transition-state theory on HSE06-D3(BJ)//r2SCAN+rVV10 gives the etch step (*Ge)SiCl3 + HF(g) → *GeH + SiCl3F(g) (HF breaking the last Si-Ge back bond) on Ge(111), with one H on each top Ge atom (1.25 nm² cell) (remark: r2SCAN+rVV10 missed its lab check on barriers) a log10 of the rate of passage through the TS in s⁻¹ per free site from the gas-phase reactant at 1 Torr and 25 °C of -26.0, a log10 of the rate of passage through the TS in s⁻¹ per free site from the gas-phase reactant at 1 Torr and 250 °C of -13.7, a log10 of the rate of passage through the TS in s⁻¹ per free site from the gas-phase reactant at 1 Torr and 600 °C of -7.0, a log₁₀ of the surface reaction rate constant k (s⁻¹) from the adsorbed state at 25 °C of -19.8 and a log₁₀ of the surface reaction rate constant k (s⁻¹) from the adsorbed state at 250 °C of -6.4.
transition-state theory on r2SCAN+rVV10 gives the etch step (*NH)SiF(CH3)2 + HF(g) → *NH2 + SiF2(CH3)2(g) (HF breaking the last Si-N back bond) on hydroxylated (101) face of α-cristobalite (SiO2) bearing 4.9 Q³ silanols per nm² (cell area 1.63 nm²) (remark: this method missed its lab check on barriers) a log10 of the rate of passage through the TS in s⁻¹ per free site from the gas-phase reactant at 1 Torr and 25 °C of 0.1, a log10 of the rate of passage through the TS in s⁻¹ per free site from the gas-phase reactant at 1 Torr and 250 °C of 1.2, a log10 of the rate of passage through the TS in s⁻¹ per free site from the gas-phase reactant at 1 Torr and 600 °C of 1.9, a log₁₀ of the surface reaction rate constant k (s⁻¹) from the adsorbed state at 25 °C of 3.5, a log₁₀ of the surface reaction rate constant k (s⁻¹) from the adsorbed state at 250 °C of 7.2 and a log₁₀ of the surface reaction rate constant k (s⁻¹) from the adsorbed state at 600 °C of 9.1.